Computed values

Calculations on Cu2SiTe3 (space group Cc) with PBE yield an atomic volume of 27 Å³ per atom.